Computed values

Q: What does RPBE on rescaled rev-vdW-DF2 geometries give for interstitial B in the subsurface region of the Si-terminated C49 TiSi2(021) surface (axes a < c < b, 1.2 B atoms/nm², most stable site up to 2.37 Å deep) (remark: the same calculation in rev-vdW-DF2 missed its lab check on pure metals; the real surface would probably be partly covered by its own adatoms; metastable, as a structure with a displaced host atom lies lower)?
A: The E_abs = E(host + B) − E(host) − [E(BH3, gas) − 3/2 E(H2, gas)] is 0.65 eV and the ΔE relative to on-surface B is 1.19 eV.